PBE+D3(BJ) gives W4S7Se (Cm) (remark: doubtful) an average electron effective mass of 0.49 mₑ.

SevenNet-0 (machine-learned potential) predicts that Ca1 Sr1 (No. 123) has a formation energy per atom of 0.02 eV per atom.

DFT (PBE) gives CdCoTe2 (P-4m2) a ρ of 5.828 g cm⁻³, a mean NN distance of 2.641 Å, a lattice parameter along the a axis of 4.395 Å, a c of 6.293 Å and a mean distance between the cobalt site and the 4 closest atoms of 2.572 Å.

DFT (PBEsol) gives Al1 N2 Sc1 (No. 156) (at 5 GPa) a minimum optical phonon frequency ω_min at the Γ point (imaginary modes negative) of 219.0 cm⁻¹, a mean clamped-ion dielectric constant of 5.932, a direction-averaged n(0) of 2.436 and a refractive index difference ne − no of 0.000.